TASK run on Rb2Ag2ZrSe4 (C222, #21), at 2 GPa finished: median energy of optical transitions = 6.579 eV
rev-vdW-DF2 run on GaSeCl (Pmmn, #59) finished: median energy of optical transitions = 4.472 eV